## monoclinic HfO2, complex formed by a C-for-O substitution and a Sc-for-Hf substitution, charge +1, spin 1, on the O site with 3 Hf at a mean 2.08 Å, about C1 symmetry, nucleus: O with 4 Hf at 2.11 to 2.26 Å, 2.56 Å from the atom with the most spin
r²SCAN on HSE06 geometries results
remark: the ground state is unsure; the sign means little, as η is near 1
oxygen-17 quadrupole coupling constant (QCC): -1.03 MHz